Within mBEEF, the (110) surface of Pb3Sn3SeTe5 (space group P2/m) (3.9 Å film) is found to have a work function of 4.35 eV.
The (0001) face of 1T-Li$_{2}$NiO$_{2}$ (14.8 Å slab) was studied in r²SCAN, where its net magnetic moment equals 0.40 μB per atom.
The (110) face of Fe1 N4 (space group P-1, #2) (7.1 Å slab) was studied in r²SCAN, where its net magnetic moment equals 0.30 μB per atom.
Within MACE-MPA-0 (machine-learned potential), the point defect Fe$_\text{Al}$ in zinc-blende AlAs (space group F-43m, #216) (sublattice concentration 1/27) is found to have a substitution energy of 1.96 eV.
An oxygen substitutional on fluorine (O(F)) (3-fold site) in β2-ThNa2F6 (on 1 of 18 sublattice sites) was studied in r2SCAN+D3(BJ)-ATM, where its substitution energy equals 4.05 eV.
Al1 Cu4 Ga3 Zr4 (space group P-43m, #215) was studied in r2SCAN+SOC, where its volume equals 17.7 Å³ per atom.
Ag1 Cl6 Cu1 Na4 (space group Cmmm, #65) was studied in HSE (remark: doubtful: it includes the strain energy of another functional's geometry), where its energy of mixing from Na2AgCl3 and Na2CuCl3 in the I4/mmm structure equals 0.360 meV/atom.
Within GGA-PBEsol, the point defect V$_\text{Mn}^{0}$ in Fe1 Mn1 Ni4 Pt2 (space group Pmm2, #25) (periodic cell with 32 atoms) is found to have a density of states within about 0.4 eV of the Fermi level of 0.899 states/eV per atom, a spin polarisation near the Fermi level of -14.28 %, a net spin moment of the cell of 34.63 μB and a largest spin moment on one atom of 3.400 μB.
The point defect Se$_\text{P}$ in Ce1 P2 Ru2 (space group I4/mmm, #139) (sublattice concentration 1/10) was studied in LDA (remark: doubtful: it includes the strain energy of another functional's geometry), where its substitution energy equals 1.70 eV.
A thin film exposing the (100) face of In1 Sc1 Sr1 (film thickness ~7 Å, plane indexed on the ordered lattice, Sn replacing the outermost In atoms) was studied in HSE, where its theoretical band gap equals 0.00 eV.
Within GGA-PBEsol, Co1 Ni1 Pd2 Sb8 (space group P-1, #2) is found to have a volume of 21.1 Å³ per atom.
The (101) face of Ga3 Nb4 V1 (space group I4/mcm, #140) (8.9 Å slab) was studied in GGA-PBEsol, where its theoretical band gap equals 0.00 eV.
Within vdW-DF-cx, Au5 Mg1 Sr1 (space group I-4m2, #119) is found to have a theoretical band gap of 0.00 eV.
Cs1 I3 Pb1 (space group Cmcm, #63) was studied in r²SCAN, where its bulk modulus equals 15 GPa. Experimentally, Cs1 I3 Pb1 (orthorhombic Pnma) has a bulk modulus of 27.7 GPa (298 K, synchrotron XRD).
S2 Y1 (space group C2/m, #12) was studied in MS0 (remark: doubtful: it includes the strain energy of another functional's geometry), where its formation energy equals -1.96 eV per atom.
Within GGA-PBEsol, the (110) face of Al2 Au1 Ti3 (space group P4/mmm, #123) (4.0 Å slab) is found to have a work function of 4.12 eV.
Within r²SCAN, Ga3 Zn7 (space group P-1, #2) (remark: without LO-TO splitting) is found to have a highest zone-center phonon frequency of 248 cm⁻¹.
Within HSE, the (11-20) face of Bi1 Mg2 N1 (space group R-3m, #166) (6.6 Å slab) is found to have a theoretical band gap of 0.39 eV.
Within PET-OMat-S (machine-learned potential), the point defect Pb$_\text{Mo}$ in Mo1 N1 (space group P3m1, #156) (sublattice concentration 1/18) is found to have a substitution energy of 4.91 eV.
CaZnSi (space group P63/mmc) was studied in r²SCAN, where its lattice constant a equals 4.192 Å and its lattice constant c equals 8.299 Å.
The (100) face of As2 Ba1 Cu1 Mg1 (space group I-4m2, #119) (6.3 Å slab) was studied in MACE-MPA-0 (machine-learned potential), where its surface energy equals 0.63 J/m².
Within r²SCAN, the point defect In$_\text{Au}$ in Au4 Cu4 Ge1 (space group I4/mmm, #139) (sublattice concentration 1/12) is found to have a density of states within about 0.4 eV of the Fermi level of 0.290 states/eV per atom.
The (101) surface of MgCoB (space group P4/nmm) (11.9 Å film) was studied in MS0, where its work function equals 4.73 eV.
Hf substituting for Sc (8-fold site) in Sc4Pt2PdAg (space group R-3m) (1 in 16) was studied in HISS, where its density of states within about 0.4 eV of the Fermi level equals 0.469 states/eV per atom.